crystal; case; method; remark; change in cation energy upon geometry optimization from the neutral structure [eV]
gaseous GaCl(NMe2); name: chloro(dimethylamido)gallium; ωB97M-V//ωB97X-D3(BJ); the ion is at best metastable; -1.26
gaseous Cu(acac)(PMe3); name: (acetylacetonato)(trimethylphosphine)copper; ωB97M-V//ωB97X-D3(BJ); -; -0.65